formula, case, method, remark, out-of-plane IR intensity per cell [km/mol]
α-cristobalite SiO2(101) with 4.9 single silanols per nm², "band of the O-H stretch of weakly hydrogen-bonded OH bonded to Si (the lower in wavenumber of 2 such; one mode per cell) at the reacting site before the step O-H* + BCl3 → O-BCl2* + HCl, 1.6 nm² cell", rev-vdW-DF2, not checked against measurements, 17